1. TaC, (110) film, about 8 Å thick, with Ti for the outermost Ta: DFT-PBEsol workfunction 3.75 eV